{"compound": "volume diffusion of O in fcc Rh", "method": "RPBE", "remark": "the same calculation in r2SCAN missed its lab check", "energy of substitutional O relative to the lowest-energy O configuration there [eV]": 0.17, "energy difference between interstitial O and the most stable state of O there [eV]": 0.00}